{"formula": "Ru5Cu3", "sg": "Amm2", "xc": "PBEsol", "mean atomic volume [Å^3/atom]": 12.8}
{"formula": "Ti3CuAl2", "sg": "P2/m", "xc": "PET-OMat-S (machine-learned potential)", "bulk modulus B_0 [GPa]": 113}
{"formula": "Mg1 Na2 S4 Si1", "sg": "I4̄2m, #121", "xc": "r2SCAN", "static dielectric constant κ": 11.8}
{"formula": "Al2 Ga1 In1 N4", "sg": "R3̄m, #166", "case": "at 5 GPa", "xc": "r2SCAN", "calculated smallest valence-to-conduction band gap at the same k-point [eV]": 3.306}
{"formula": "Cr6 N2 Pd1 Pt1", "sg": "Fm3̄m, #225", "xc": "MACE-MPA-0 (machine-learned potential)", "remark": "doubtful: the cell and its end members may not have kept one structure", "alloy formation enthalpy from the Pm3̄m parent compounds Cr₃PtN and Cr₃PdN [meV/atom]": -1.543}
{"formula": "gray As", "sg": "R3̄m, #166", "xc": "GAM", "DOS within ~0.2 eV of E_F [states/eV per atom]": 0.073}
{"formula": "Ag2GaBS4", "sg": "I-4", "xc": "HSE06", "m_e* [m₀]": 0.22}
{"formula": "C2 Si3 Sn3", "sg": "P3m1, #156", "xc": "PET-OMat-S (machine-learned potential)", "remark": "without LO-TO splitting", "maximum zone-center phonon frequency (no LO-TO splitting) [cm⁻¹]": 787}
{"formula": "Ge5 S2 Se3", "sg": "I4/mmm, #139", "xc": "LDA", "mean atomic volume [Å^3/atom]": 20.2}
{"formula": "Ga5 P3 Sb2", "sg": "Imm2, #44", "xc": "SOGGA11", "calculated band gap [eV]": 0.00}
{"formula": "In1 Nb3", "sg": "Pm3̄n, #223", "xc": "rev-vdW-DF2", "calculated band gap [eV]": 0.00, "observed": "band gap = 0 eV (a metal, no gap)"}
{"formula": "Ir1 Mn1 Pt1 V1", "sg": "Pmmm, #47", "xc": "PBEsol", "remark": "doubtful", "magnetic moment [μB per atom]": 0.34}
{"formula": "B3 N2 P1", "sg": "Imm2, #44", "case": "+3.6% biaxial strain in the (100) plane", "xc": "SOGGA11", "lowest ω_opt(Γ) (< 0 if imaginary) [cm⁻¹]": 354.1}
{"formula": "chalcopyrite LiInTe2", "sg": "I-42d", "xc": "PBEsol", "lowest ω_opt(Γ) (< 0 if imaginary) [cm⁻¹]": 38.75, "one-third of the trace of the high-frequency dielectric tensor": 7.348, "n_avg (long-wavelength limit, mean over directions)": 2.711}
{"formula": "InGaAl2Sb2As2", "sg": "Cm", "xc": "r2SCAN", "remark": "without LO-TO splitting", "maximum zone-center phonon frequency (no LO-TO splitting) [cm⁻¹]": 337}
{"formula": "HfZr3CN3", "sg": "P3m1", "xc": "HISS+SOC", "DOS within ~0.2 eV of E_F [states/eV per atom]": 0.209}
{"formula": "S2 Sn1", "sg": "I4̄2d, #122", "xc": "DD-RSH-CAM", "calculated band gap [eV]": 3.48, "observed": "S2 Sn1 (P-3m1): band gap = 2.1 eV (n-type)"}
{"formula": "ZrV5", "sg": "Cmmm", "xc": "PET-OMat-S (machine-learned potential)", "mean atomic volume [Å^3/atom]": 15.0}
{"formula": "Cu2 Ga1 In1 S4", "sg": "I4̄2m, #121", "xc": "r2SCAN", "lowest ω_opt(Γ) (< 0 if imaginary) [cm⁻¹]": 72.72, "lattice thermal conductivity (κ_xx + κ_yy + κ_zz)/3 at 300 K [W/mK]": 8.559, "lattice thermal conductivity perpendicular to the c axis at 300 K [W/mK]": 8.912, "lattice thermal conductivity in the c direction at 300 K [W/mK]": 7.854, "average κ_L at 300 K (isotopically pure) [W/mK]": 8.604}
{"formula": "SrAl2S2Se2", "sg": "Cccm", "xc": "PBEsol+D3(BJ)", "mean atomic volume [Å^3/atom]": 23.6}
{"formula": "Sn3Ge8C", "sg": "P3m1", "xc": "LDA", "DOS within ~0.4 eV of E_F [states/eV per atom]": 0.178, "VRH shear modulus G [GPa]": 35.54, "E_VRH [GPa]": 90.65, "C11 [GPa]": 109.4, "C12 [GPa]": 51.94, "C13 [GPa]": 30.22}
{"formula": "YbLuCo4", "sg": "I-4m2", "xc": "PBEsol", "remark": "doubtful", "mean atomic volume [Å^3/atom]": 14.2}
{"formula": "Al1 Lu1 O6 Y2", "sg": "R3̄, #148", "xc": "TASK", "remark": "doubtful", "reciprocal of the direction-averaged inverse hole effective mass [m₀]": 1.310}
{"formula": "Ca1 Co2 Ge2", "sg": "I4/mmm, #139", "xc": "SevenNet-l3i5 (machine-learned potential)", "formation energy per atom [eV/atom]": -0.49}
{"formula": "C1 Ge1 V2", "sg": "R3m, #160", "xc": "r2SCAN", "basal-plane resistivity scaling figure of merit (ρ_0λ) [10⁻¹⁶ Ω m²]": 11.48, "c-axis resistivity–mean free path product [10⁻¹⁶ Ω m²]": 16.06, "total energy with respect to the P63/mmc structure [meV/atom]": 34.21}
{"formula": "B1 Lu1 Pt3", "sg": "P4mm, #99", "xc": "PET-OMAD-S (machine-learned potential)", "bulk modulus B_0 [GPa]": 190}
{"formula": "As1 Cl3 F1 Rb1", "sg": "P1, #1", "xc": "HSE06", "calculated band gap [eV]": 4.89}
{"formula": "K1 Li1 O1", "sg": "P4/nmm, #129", "xc": "PET-OMat-S (machine-learned potential)", "remark": "without LO-TO splitting", "maximum zone-center phonon frequency (no LO-TO splitting) [cm⁻¹]": 548}
{"formula": "Ge4 S2 Se1 Te1", "sg": "C2/m, #12", "xc": "LDA", "calculated band gap [eV]": 0.00}
{"formula": "rhombohedral perovskite KNbO₃", "xc": "r2SCAN", "static dielectric constant κ": 33.5, "observed": "KNbO3 (perovskite, Amm2): static permittivity = 700 (298 K)"}
{"formula": "MgCd2ZnSO3", "sg": "Pm", "case": "-0.8% uniaxial strain along [010]", "xc": "HSE12s", "calculated smallest valence-to-conduction band gap at the same k-point [eV]": 1.819, "strain energy [meV/atom]": 0.293, "uniaxial normal stress (compression negative) [GPa]": -0.751}
{"formula": "Hf1 Se2 Te2 Ti1", "sg": "P3m1, #156", "case": "+2% biaxial strain in the (0001) plane, other dimensions held", "xc": "r2SCAN-L", "DOS within ~0.2 eV of E_F [states/eV per atom]": 0.268}